Formula, Case, Functional, Remark, Result
(101)-oriented α-cristobalite SiO2 with a single-silanol surface concentration of 4.9 × 10¹⁴ cm⁻², "Cl atom (in ClHO2V; bonded to V) of the adsorbed product of the step O-VOCl2* + H2O → O-VOCl(OH)* + HCl (earlier: VOCl3 binds at O-H and loses Cl as HCl), at a coverage of 0.61/nm²", r2SCAN ΔSCF on r2SCAN+rVV10 geometries, not checked against measurements; the product may have lower forms, core-level Cl 2p3/2 binding-energy shift (relative to Cl bonded to V in gaseous VOCl3) -1.13 eV; initial-state part of the Cl 2p3/2 shift (relative to Cl bonded to V in gaseous VOCl3) -0.67 eV; final-state (screening) part of the Cl 2p3/2 shift (relative to Cl bonded to V in gaseous VOCl3) -0.46 eV
hydroxyl-covered monoclinic HfO2(001) with a bridging OH density of 7.6 × 10¹⁴ cm⁻², "Cl atom (bonded to B, and to Hf of the surface) of intact adsorbed BCl3, at a coverage of 0.95/nm²", HSE06 ΔSCF on r2SCAN+rVV10 geometries, not checked against measurements, core-level Cl 2p3/2 binding-energy shift (relative to Cl bonded to B in gaseous BCl3) -2.49 eV